Calculated properties

LiLuF4 (P4/nbm)
functional: r2SCAN
ρ_calc: 6.33 g/cm³
energy above the convex hull of competing phases: 20 meV per atom
energy of cohesion: 5.56 eV/atom
experimental value: LiLuF4 (scheelite, I41/a): density = 6.186 g/cm³ (300 K)

Mg3CdZn4Si6As12S2 (P1)
functional: r2SCANh
ρ_calc: 4.20 g/cm³